First-principles data

1. Sr2Pt3Zn6 (space group P-62m, No. 189), (10-10) face, 20.0 Å thick film: r2SCAN density of electronic states g(E) within roughly 0.2 eV on either side of the Fermi level 0.356 states/eV per atom
2. Pt7Sn3 (space group C2/m, No. 12), (110) face, 7.6 Å thick film: r2SCAN density of electronic states g(E) within roughly 0.2 eV on either side of the Fermi level 0.442 states/eV per atom
3. GdScSi (space group I4/mmm, No. 139), (100) face, 8.3 Å thick film: PBEsol density of electronic states g(E) within roughly 0.2 eV on either side of the Fermi level 1.293 states/eV per atom, spin polarisation in the vicinity of the Fermi level 11.69 %, largest atomic spin magnetic moment 7.242 μ_B
4. Au5Cu4Ge (space group P4/mmm): r2SCAN density of electronic states g(E) within roughly 0.2 eV on either side of the Fermi level 0.291 states/eV per atom, elastic stiffness coefficient c11 142.8 GPa, elastic stiffness coefficient c12 128.5 GPa, elastic stiffness coefficient c13 141.6 GPa, elastic stiffness coefficient c33 129.8 GPa, elastic stiffness coefficient c44 22.91 GPa